Computed values

(2×1) phase of H-covered Si(001), cell's unreacted Si-H bonds (14, held in place) around the step H* + H* → H2(g) (with both atoms from the first of two neighbouring top atoms that aren't dimerised (SiH-H and SiH-H); each site atom also has an outer H), lateral cell size 2.4 nm²
functional: PBEsol Born charges
remark: not checked against measurements; rough, from few k-points
pre-reaction IR intensity summed over their stretching modes, with the field perpendicular to the surface: 184 km/mol